With r²SCAN ΔSCF on r²SCAN+rVV10 geometries, we obtain for an F atom (bonded to Ti; one of 3 alike) of intact adsorbed TiF4 on a-Al₂O₃ with OH coverage of 7.2 nm⁻² (θ = 0.90 nm⁻²) (remark: not checked against measurements; one small patch, and a learned potential made the glass; the surface is metastable, as it has a lower form; partly dissociated, with a bond stretched by over 18%; a bond of the surface opens) a core-level F 1s binding-energy shift (relative to F bonded to Ti in gaseous TiF4) of -3.59 eV, an initial-state part of the F 1s shift (relative to F bonded to Ti in gaseous TiF4) of -2.26 eV and a final-state (screening) part of the F 1s shift (relative to F bonded to Ti in gaseous TiF4) of -1.33 eV.

With HSE06 ΔSCF on r²SCAN+rVV10 geometries, we obtain for an F atom (in a molecule with no bond to the surface; bonded to C; one of 3 alike) of intact adsorbed CF3COOH on α-cristobalite SiO2(101) with 4.9 single silanols per nm² (coverage 0.61 per nm²) (remark: not checked against measurements) a core-level F 1s binding-energy shift (relative to F bonded to C in gaseous CF3COOH) of -0.40 eV.